DFT results

We ran HSE06 on a v(Ge)⁰ center in rhombohedral Ti2GeN (space group R-3m) (pure-element reservoirs, 28-atom supercell) (remark: doubtful: it includes the strain energy of another functional's geometry) and found that its ΔE_f is 1.33 eV.
We ran SOGGA on TiNb (space group P4/mmm) and found that its volume is 16.8 Å3/atom.
When a Li(Pd) center (5-fold site) in orthorhombic calcium palladium silver antimonide (Ca2Pd3AgSb4) (space group C222) (1 out of 9) is calculated with PET-OMat-S (machine-learned potential), the ΔE_sub is 0.38 eV.
When an In(Au) center in monoclinic intermetallic PtPd2Au (space group C2/m) (1 out of 9) is calculated with r2SCAN, the unit-cell parameter a is 4.857 angstrom, the b-axis lattice constant is 2.803 angstrom, the unit-cell parameter c is 9.332 angstrom, the average distance from the impurity site to the 12 nearest atoms is 2.815 angstrom and the relative variation of the volume per atom is 0.250 %.
When a v(Mg)⁰ center in tetragonal magnesium lanthanum indium nitride (MgLa2InN) (space group P4/mmm) (30-atom supercell) is calculated with r2SCAN, the average outward relaxation of the first-neighbor shell around the defect is 0.257 angstrom and the maximum host-atom displacement is 0.257 angstrom.
When a (10-10)-oriented trigonal intermetallic V2Ru surface (space group P-3m1) (10.9 Å slab) is calculated with HSE06 (remark: doubtful: it includes the strain energy of another functional's geometry), the surface energy is 3.38 J m-2.
We ran SCAN+rVV10 on monoclinic Mg2HgZnSe2S2 (space group C2) and found that its volume is 23.8 Å3/atom.
We ran HSE06+D3 on a 2D slab of monoclinic vanadium cadmium iodide (VCdI4) (space group C2/m) (2L) and found that its magnetic moment per atom is 0.50 μB/atom.
We ran HSE06 on a Bi(Te) center (next to 1 Cd and 3 Hg) in rhombohedral cadmium mercury zinc telluride (Cd2HgZnTe4) (space group R3m) (1 out of 16) (remark: doubtful: a missing or small moment may come from starting with too little spin, or none) and found that its total spin magnetic moment of the cell is 0.000 μB and its maximum spin magnetic moment on a single atom is 0.000 μB.
We ran PBEsol on a v(Si)⁰ center (site 1 of 3) in monoclinic titanium ruthenium silicide (TiRu6Si5) (space group C2/m) (pure-element reservoirs, 36-atom supercell) (remark: doubtful) and found that its ΔE_f is 1.89 eV.
When a (010)-oriented surface of monoclinic lanthanum iron aluminum carbide (La2Fe2Al2C) (space group C2/m) (4.2 Å slab) is calculated with r²SCAN+rVV10, the surface energy is 1.62 J m-2.
We ran r2SCAN on a Sn(Ge) center in tetragonal barium magnesium silver germanide (BaMg2AgGe) (space group I4mm) (1 out of 5) and found that its ΔE_sub is 0.04 eV.